{"compound": "monoclinic AuAmBr6", "space_group": "C2/m", "system": "Mössbauer signal from 197Au nuclei", "method": "r²SCAN+rVV10", "quadrupole splitting (QS) at the Au site [mm/s]": -0.92, "Vzz(Au) [×10²¹ V/m²]": -8.33, "asymmetry parameter of the electric field gradient at Au": 0.50}
{"compound": "orthorhombic La2AgAu", "space_group": "Pmn21", "system": "Mössbauer signal from 197Au nuclei", "method": "r2SCAN meta-GGA", "quadrupole splitting (QS) at the Au site [mm/s]": -1.74, "Vzz(Au) [×10²¹ V/m²]": -15.4, "asymmetry parameter of the electric field gradient at Au": 0.66}
{"compound": "tetragonal Y3PdAu2", "space_group": "P4/mmm", "system": "Mössbauer signal from 197Au nuclei", "method": "r2SCAN meta-GGA", "quadrupole splitting (QS) at the Au site [mm/s]": -0.08, "Vzz(Au) [×10²¹ V/m²]": -0.78, "asymmetry parameter of the electric field gradient at Au": 0.00}
{"compound": "tetragonal Ca2IrCuN", "space_group": "P4/mmm", "system": "Mössbauer signal from 193Ir nuclei", "method": "r2SCAN meta-GGA", "quadrupole splitting (QS) at the Ir site [mm/s]": -8.36, "Vzz(Ir) [×10²¹ V/m²]": -54.2, "asymmetry parameter of the electric field gradient at Ir": 0.00}
{"compound": "orthorhombic NbVNiIr", "space_group": "Pmmm", "system": "Mössbauer signal from 193Ir nuclei", "method": "r2SCAN meta-GGA", "quadrupole splitting (QS) at the Ir site [mm/s]": -0.62, "Vzz(Ir) [×10²¹ V/m²]": -3.95, "asymmetry parameter of the electric field gradient at Ir": 0.35}
{"compound": "tetragonal CaCu2Au4", "space_group": "I4/mmm", "system": "Mössbauer signal from 197Au nuclei", "method": "r2SCAN meta-GGA", "quadrupole splitting (QS) at the Au site [mm/s]": 2.08, "Vzz(Au) [×10²¹ V/m²]": 19.4, "asymmetry parameter of the electric field gradient at Au": 0.24}
{"compound": "NaAuS4O14", "space_group": "P21/c", "system": "197Au Mössbauer spectrum", "method": "r2SCAN meta-GGA", "quadrupole splitting (QS) at the Au site [mm/s]": -0.99, "Vzz(Au) [×10²¹ V/m²]": -8.99, "asymmetry parameter of the electric field gradient at Au": 0.45}
{"compound": "rhombohedral Mg2Ir3Si", "space_group": "R-3m", "system": "Mössbauer signal from 193Ir nuclei", "method": "r2SCAN meta-GGA", "quadrupole splitting (QS) at the Ir site [mm/s]": -4.61, "Vzz(Ir) [×10²¹ V/m²]": -29.9, "asymmetry parameter of the electric field gradient at Ir": 0.03}
{"compound": "hexagonal Ca2AuAl3", "space_group": "P63/mmc", "system": "Mössbauer signal from 197Au nuclei", "method": "r2SCAN meta-GGA", "quadrupole splitting (QS) at the Au site [mm/s]": 0.08, "Vzz(Au) [×10²¹ V/m²]": 0.71, "asymmetry parameter of the electric field gradient at Au": 0.00}
{"compound": "tetragonal PtCuAu2", "space_group": "P4/mmm", "system": "Mössbauer signal from 197Au nuclei", "method": "r2SCAN meta-GGA", "quadrupole splitting (QS) at the Au site [mm/s]": 1.19, "Vzz(Au) [×10²¹ V/m²]": 10.3, "asymmetry parameter of the electric field gradient at Au": 0.74}
{"compound": "hexagonal CaAuSi", "space_group": "P63/mmc", "system": "Mössbauer signal from 197Au nuclei", "method": "r2SCAN meta-GGA", "quadrupole splitting (QS) at the Au site [mm/s]": 3.63, "Vzz(Au) [×10²¹ V/m²]": 34.2, "asymmetry parameter of the electric field gradient at Au": 0.00}
{"compound": "orthorhombic LaAu2Si", "space_group": "Cmcm", "system": "Mössbauer signal from 197Au nuclei", "method": "r2SCAN meta-GGA", "quadrupole splitting (QS) at the Au site [mm/s]": -1.40, "Vzz(Au) [×10²¹ V/m²]": -12.7, "asymmetry parameter of the electric field gradient at Au": 0.51}